First-principles data

Compound & Space group & Theory & Permittivity at 633 nm (ε1) & Permittivity at 633 nm (ε2) \\
\hline
Sc2PdCu2 & P4/mbm & r2SCAN meta-GGA & -6.8 & 10 \\
Zr6RhPd & R-3 & r2SCAN meta-GGA & -8.6 & 28 \\
TaNiPtZn & F-43m & r2SCAN meta-GGA & 12 & 23 \\
Zr6InBi & Amm2 & r2SCAN meta-GGA & 2.8 & 22 \\
HfMnGa & P63/mmc & r2SCAN meta-GGA & 0.00 & 22 \\
Ta2Ir2In & P4/mbm & r2SCAN meta-GGA & 10 & 27 \\
La2AgAu4Ge3 & P-4m2 & r2SCAN meta-GGA & 0.68 & 23 \\
Pd3PtGa & Pnma & r2SCAN meta-GGA & -8.9 & 22 \\